{"compound": "ZrCu2S3", "space_group": "C2/m, No. 12", "method": "HSE", "mean distance d_avg of the 9 nearest atoms from the Zr site [angstrom]": 2.711}